| crystal | symmetry | theory | DOS(EF) [per eV per atom] |
|---|---|---|---|
| Ba2SbO5 | Pnma, #62 | r²SCAN | 0.47 |